Crystal & Case & Functional & Remark & Result \\
\hline
V_O in a-InGaZnO$_4$ & mean over O sites coordinated by 1 Ga and 3 Zn & r²SCAN & a learned potential made the glass; not checked against measurements & energy relative to the mean O site, charge state +2 -0.08 eV \\
Y-doped wurtzite AlN with Y on 16.7% of cation sites & (0001) layer under equibiaxial strain of +3%, one Al$_{40}$Y$_8$N$_{48}$ special quasi-random cell, domain-wall-free polarity inversion through the h-BN-like layered structure & LDA & not checked against measurements & polarization reversal barrier 183.6 meV per formula unit; energy difference between the reversed and initial states at fixed dopant positions 2.1 meV per formula unit \\